{"compound": "monoclinic Ga₄As₂BrCl", "space_group": "Pm", "method": "LDA", "V/N [Å³/atom]": 26}